- rhombohedral NiTaSi (R-3m), Ge_Si, 1 in 8: DFT-PBEsol density of states within about 0.4 eV of the Fermi energy 0.546 states/eV per atom
- orthorhombic Ga3PdSc4 (Pmm2), V_Sc^× (next to 3 Ga and 4 Pd), 32-atom cell: DFT-PBEsol density of states within about 0.4 eV of the Fermi energy 0.794 states/eV per atom
- La2Ru2CGe2 (C2/m), P substituting for C, 1 in 4: vdW-DF3-opt1 density of states within about 0.4 eV of the Fermi energy 0.534 states/eV per atom
- A7 antimony, Co_Sb, 1 in 32: DFT (LDA) density of states within about 0.4 eV of the Fermi energy 0.390 states/eV per atom